Calculated properties

1. Rb3FeBr5 (space group Ibam): r2SCAN+U+rVV10 Rb 4p PDOS per atom integrated over occupied states 6.0, Rb 4p-band center vs. VBM (occupied states) -9.72 eV, Fe 3d PDOS per atom integrated over occupied states 6.2, Fe 3d-band center vs. VBM (occupied states) -3.71 eV, Br 4p PDOS per atom integrated over occupied states 5.7, Br 4p-band center vs. VBM (occupied states) -1.69 eV
2. Na2CeSnBr8 (space group P2/m): r2SCAN+rVV10 Br 4p PDOS per atom integrated over occupied states 5.4, occupied Br 4p band centre relative to E_F -2.44 eV